- alpha-cristobalite SiO2 (101) surface, single silanol coverage 4.9 /nm², reaction O-H* + Si(nPr)(OMe)3 → O-Si(nPr)(OMe)2* + MeOH (first ligand exchange), 1.63 nm² surface cell: ωB97M-V//r²SCAN+rVV10 (remark: r2SCAN+rVV10 missed its lab check on barriers; a higher saddle may lie on the way) activation barrier from the adsorbed state 1.11 eV, energy of the transition state above the separated reactants 0.05 eV, reverse barrier from the adsorbed products 1.28 eV
- amorphous As2Se3 network, reaction As-As + H2O → As-OH + H-As of one molecule with one As-As bond, bond with the minimum transition-state energy among those sampled: r²SCAN on r²SCAN+rVV10 geometries (remark: barely checked against measurements; a learned potential made the glass; probably about 0.2 eV too low, to judge by coupled cluster on molecules; a higher saddle may lie on the way) energy barrier relative to the most stable pre-reaction complex at the bond 1.23 eV
- Cl-covered Si(001)-2×1, strained by +1.5% in its plane, reaction H2(g) + Cl* → H* + HCl(g) (exchange with a surface group; the two bonds swap partners) at a surface Si atom, 2.44 nm² cell: ωB97M-V//r²SCAN+rVV10 (remark: not checked against measurements) activation barrier from the adsorbed state 2.01 eV, energy of the transition state above the separated reactants 1.98 eV, reverse barrier from the adsorbed products 1.37 eV
- β-Si3N4(0001) surface with 6.0 NH2 and 6.0 NH groups per nm², etch step (*N)Si(OH)3 + HF(g) → *NH + SiF(OH)3(g) (HF breaking the last Si-N back bond; once the site has reacted with 2 H2O), 1.50 nm² surface cell: rev-vdW-DF2//r²SCAN+rVV10 (remark: r2SCAN+rVV10 missed its lab check on barriers; a higher saddle may lie on the way; a lower path may exist) intrinsic activation energy (relative to the adsorbed reactant) 1.33 eV, ΔE_TS (relative to the separated reactants) 0.41 eV, reverse barrier from the adsorbed products 2.10 eV
- amorphous-like RuO2 layer on Ru(0001) with 3.8 surface OH per nm² (modelling Ru's native oxide), reaction MoCl5 → MoCl4* + Cl*, 1.57 nm² supercell: r²SCAN+rVV10 (remark: this method missed its lab check on barriers; a lower path may exist; includes a change of the surface's moments; includes a rearrangement of the surface; one patch of a glass that a learned potential made; other bonds change too) E_a from the adsorbed state 0.44 eV
- hydrogen-passivated (2×1) reconstruction of the silicon (001) surface, outside the reaction site, reaction Si2H6(g) → SiH3* + SiH3* (dissociative adsorption; SiH3 goes to the Si atom and SiH3 to the Ge atom) at the two atoms of one dimer (bare Si and bare Ge), 2.36 nm² surface cell: rev-vdW-DF2//r²SCAN+rVV10 (remark: r2SCAN+rVV10 missed its lab check on barriers) activation barrier from the adsorbed state 0.70 eV, energy of the transition state above the separated reactants 0.18 eV, backward reaction barrier 2.35 eV, maximum uphill energy along the reaction pathway, from any state to any later one 0.70 eV
- stepped 4H-SiC(000-1) surface with bilayer steps, H-terminated except at the reaction site, reaction Br* + H* → HBr(g) (recombinative desorption) at two neighbouring atoms of a step's edge (Si-Br and Si-H), 2.62 nm² surface cell: r²SCAN+rVV10 (remark: this method missed its lab check on barriers; a spin crossing wasn't calculated; the saddle may be that of another motion) reaction barrier 3.94 eV, reverse barrier from the adsorbed products 0.09 eV
- adsorbate-free β-Ga2O3(010), reaction SiMe3(NMe2) → SiMe3* + NMe2* (dissociative adsorption), 1.37 nm² surface cell: RPBE//r²SCAN+rVV10 (remark: r2SCAN+rVV10 missed its lab check on barriers) activation barrier from the adsorbed state 1.11 eV, energy of the transition state above the separated reactants 0.78 eV, backward reaction barrier 2.03 eV
- Cu2O(100) with 5.6 bridging OH per nm² (a model of copper's native oxide), reaction O-H* + Mo(MeCp)(CO)2(NO) → O-Mo(CO)2(NO)* + MeCpH (Mo(MeCp)(CO)2(NO) = dicarbonyl(methylcyclopentadienyl)(nitrosyl)molybdenum), 1.43 nm² cell: rev-vdW-DF2//r²SCAN+rVV10 (remark: r2SCAN+rVV10 missed its lab check on barriers) E_a from the adsorbed state 1.32 eV, saddle-point energy relative to the isolated reactants 0.60 eV
- hydroxylated m-HfO2(-111), OH_t = 2.3 nm⁻² and OH_br = 2.3 nm⁻² (t = terminal, br = bridging), reaction O-H* + SiPh(OMe)3 → O-SiPh(OMe)2* + MeOH (first ligand exchange), 1.31 nm² surface cell: HSE06-D3(BJ)//r²SCAN+rVV10 (remark: r2SCAN+rVV10 missed its lab check on barriers; a higher saddle may lie on the way; the saddle covers only a later part of the step) E_a from the start of the path 0.79 eV, energy of the transition state above the separated reactants -1.79 eV, reverse barrier from the adsorbed products 1.62 eV, effective energy barrier including the desorption step (largest climb from any state to any later state) 1.15 eV
- bare Ru(0001), reaction MoO2Cl2 → MoO2Cl* + Cl* at a full inhibitor layer of butylphosphonic acid (bound by BuPO3H2 → PC4H10O3* + ½ H2; 5.7 per nm²), 1.57 nm² cell: rev-vdW-DF2//r²SCAN+rVV10 (remark: not checked against measurements; an inhibitor lifts off the surface, over an unknown barrier; includes a rearrangement of the surface; the adsorbed precursor is ionized, so this holds only at about one per cell; the inhibitors move aside, over an unknown barrier; the reference layer relaxed to a lower form; the top may be a constrained point on the way into the layer) E_a from the adsorbed state 0.54 eV
- amorphous Hf2Si2O5N2 network, reaction Si-O + H2O → Si-OH + H-O of one molecule with one Si-O bond, mean value for 3 representative bonds: r²SCAN on r²SCAN+rVV10 geometries (remark: barely checked against measurements; a learned potential made the glass; probably about 0.2 eV too low, to judge by coupled cluster on molecules; the search is unsure in glasses with a metal; at some sites the attacked bond doesn't fully break; a higher saddle may lie on the way; includes the molecule's move from another atom, where it may react more easily; at some sites a higher saddle may lie on the way) energy barrier relative to the most stable pre-reaction complex at the bond 2.08 eV
- otherwise clean GaAs(111)A-2×2, reaction CH3* + H* → CH4(g) (recombinative desorption) at two bonded surface atoms (Ga-CH3 and As-H), 1.66 nm² cell: r²SCAN+rVV10 (remark: this method missed its lab check on barriers; a higher saddle may lie on the way) reaction barrier 1.50 eV, reverse barrier from the adsorbed products 2.06 eV
- clean TiN (100) facet, reaction Hf(OiPr)4 → C12H27HfO4* + H* (by C-H scission, with the H going to the surface's N; Hf(OiPr)4 = tetraisopropoxohafnium), 1.78 nm² supercell: r²SCAN+rVV10 (remark: this method missed its lab check on barriers) E_a from the adsorbed state 1.29 eV, saddle-point energy relative to the isolated reactants -2.80 eV
- otherwise clean Al0.5Ga0.5N(10-10), reaction H* + H* → H2(g) (recombinative desorption) at two bonded surface atoms (Ga-H and N-H), 1.27 nm² cell: RPBE//r²SCAN+rVV10 (remark: r2SCAN+rVV10 missed its lab check on barriers; one random arrangement of the alloy) reaction barrier 2.38 eV, reverse barrier from the adsorbed products 0.78 eV
- bare Ge(100), with buckled dimers (p(2×2)), reaction GeCl4 → GeCl3* + Cl*, 1.28 nm² cell: r²SCAN+rVV10 (remark: this method missed its lab check on barriers; a lower path may exist) E_a from the adsorbed state 0.21 eV, saddle-point energy relative to the isolated reactants -0.26 eV
- clean Ge(001)-(2×1), reaction PH3(g) → PH2* + H* (dissociative adsorption; PH2 goes to the Ga atom and H to the Ge atom) at the two atoms of one dimer (bare Ge and bare Ga), 2.56 nm² surface cell: rev-vdW-DF2//r²SCAN+rVV10 (remark: r2SCAN+rVV10 missed its lab check on barriers; the adsorbed state is at another site) activation barrier from the adsorbed state 1.16 eV
- H-covered GaN(0001) surface, reaction NH2(g) + H* → NH3(g) (abstraction by a radical) at a surface Ga atom, θ(H) = 3/4, in-plane cell area 1.05 nm²: rev-vdW-DF2//r²SCAN+rVV10 (remark: r2SCAN+rVV10 missed its lab check on barriers) activation barrier from the adsorbed state -0.01 eV, energy of the transition state above the separated reactants -1.75 eV, reverse barrier from the adsorbed products 1.42 eV, effective energy barrier including the desorption step (largest climb from any state to any later state) 1.73 eV
- amorphous Al2O3 surface with an F coverage of 7.2 nm⁻², ligand transfer F* + AlCl(CH3)2 → CH3* + AlFCl(CH3), which hands CH3 to a top Al atom (originally bonded to 2 O and 2 F), 1.11 nm² surface cell: ωB97M-V//r²SCAN+rVV10 (remark: r2SCAN+rVV10 missed its lab check on barriers; a higher saddle may lie on the way; one patch of a glass that a learned potential made; the surface is metastable, as it has a lower form) intrinsic activation energy (relative to the adsorbed reactant) 1.00 eV, ΔE_TS (relative to the separated reactants) -0.95 eV, reverse barrier from the adsorbed products 0.48 eV, overall activation barrier including product desorption (maximum energy increase from any state to a subsequent one) 1.82 eV
- bare ZrO2(-111) in the monoclinic phase, reaction Hf(NEtMe)4 → Hf(NEtMe)3* + NEtMe* (dissociative adsorption), 1.33 nm² surface cell: ωB97M-V//r²SCAN+rVV10 (remark: r2SCAN+rVV10 missed its lab check on barriers; a lower path may exist; a more strongly bound state lies off this path; crowded by its periodic images) activation barrier from the adsorbed state 0.99 eV, maximum uphill energy along the reaction pathway, from any state to any later one 0.99 eV
- H-covered InN(0001) surface, reaction Mg(C5H5)2(g) + H* → MgC5H5* + C5H6(g) (exchange with a surface group; the molecule's C atom bonds to the surface group's H atom, and the rest of the molecule stays on the surface) at a surface In atom, θ(H) = 3/4, in-plane cell area 1.30 nm²: RPBE//r²SCAN+rVV10 (remark: not checked against measurements) activation barrier from an intermediate 0.91 eV, energy of the transition state above the separated reactants 1.63 eV, E_a,rev (from an intermediate) 0.09 eV, effective energy barrier including the desorption step (largest climb from any state to any later state) 1.63 eV
- clean (110) facet of W, reaction C11H19O2* + H2O → Hthd + OH* at a full inhibitor layer of 2,2,6,6-tetramethyl-3,5-heptanedione (enol) (bound by Hthd → C11H19O2* + ½ H2; 1.3 per nm²), 1.48 nm² supercell: RPBE//r²SCAN+rVV10 (remark: r2SCAN+rVV10 missed its lab check on layers' densities and losses; a higher saddle may lie on the way) E_a from the adsorbed state 0.72 eV, saddle-point energy relative to the isolated reactants 0.72 eV